Calculated properties

yttrium chromate(V) [P21/c, no. 14]; r2SCAN+U; magnetisation 0.16 T